Calculated properties

NaCuMnTe2 in P3m1 by r2SCAN meta-GGA => reciprocal of the direction-averaged inverse hole effective mass 0.365 m₀, largest local spin magnetic moment μ_spin 4.331 μB
Br₂Cs₂F₄Hf in #12 by WC (remark: doubtful) => reciprocal of the direction-averaged inverse hole effective mass 4.037 m₀
AlGa₂InS₂Se₂ in #156, (1,1) superlattice by r2SCAN+D3(BJ) => reciprocal of the direction-averaged inverse hole effective mass 0.432 m₀
Mg₃SSeTe₂Zn in #25, (1,1) superlattice by r2SCAN meta-GGA => reciprocal of the direction-averaged inverse hole effective mass 0.599 m₀
CaMgPN3 in Cm, 1 + 1 superlattice by r2SCAN meta-GGA => reciprocal of the direction-averaged inverse hole effective mass 2.876 m₀, median energy of optical transitions 8.777 eV
S₂SeTeZn₄ in #82 by revTPSS => reciprocal of the direction-averaged inverse hole effective mass 0.338 m₀
AgH₄Li₃S₂Se₂ in #3, (2,2) superlattice by optB88-vdW (remark: doubtful) => reciprocal of the direction-averaged inverse hole effective mass 0.882 m₀
Ba₂BrClH₂O₂ in #156, (1,1) superlattice by HSE06 hybrid DFT => reciprocal of the direction-averaged inverse hole effective mass 1.954 m₀
zirconium tin oxide ZrSnO₄ in #65, (1,1) superlattice by SCAN+rVV10 => reciprocal of the direction-averaged inverse hole effective mass 1.695 m₀
Be₈CoIrAl₂ intermetallic in #115, (1,1) superlattice by r2SCAN meta-GGA => reciprocal of the direction-averaged inverse hole effective mass 0.299 m₀, median energy of optical transitions 2.975 eV
BrClILa in #6, (1,1) superlattice by revTPSS => reciprocal of the direction-averaged inverse hole effective mass 1.198 m₀
MgN₃PZn in #8, (1,1) superlattice by DFT (PBEsol) => reciprocal of the direction-averaged inverse hole effective mass 1.052 m₀
LiNbFeSn in F-43m by DFT-LDA => reciprocal of the direction-averaged inverse hole effective mass 0.918 m₀
scandium indium aluminum nitride Sc₂InAlN₄ in #6 by DFT-LDA (remark: doubtful) => reciprocal of the direction-averaged inverse hole effective mass 1.087 m₀
Na2SrSeS in P-3m1, 2 + 2 superlattice by r2SCAN meta-GGA => reciprocal of the direction-averaged inverse hole effective mass 0.817 m₀
Sr2MgZnP2F2 in P21/m, 2 + 2 superlattice by DFT (PBEsol) (remark: doubtful) => reciprocal of the direction-averaged inverse hole effective mass 0.473 m₀